First-principles data

Compound, Space group, Case, Theory, Result
Ti3CN2, No. 12, ε_biax = -3% in the (001) plane, GGA-PBEsol, mean density of states in a window of roughly ±0.4 eV centred on E_F 0.329 states/eV per atom; E(ε) − E(0) 34.29 meV per atom; mean in-plane stress σ_∥ (positive = tensile) -19.97 GPa
VSnSe4, -, "isolated sheet, uniaxially strained in-plane by +1%, normal to a shortest lattice vector", GGA-PBEsol, mean density of states in a window of roughly ±0.2 eV centred on E_F 0.452 states/eV per atom; E(ε) − E(0) 0.724 meV per atom; uniaxial stress as force per unit width (positive for tension) 0.624 N/m
Ba3VIr2O9, No. 194, -, PBE+U, cell length a 5.724 Å; c 14.37 Å
GaAlAsSb, P3m1, -, GGA-PBEsol, cell volume per atom 25.7 Å^3/atom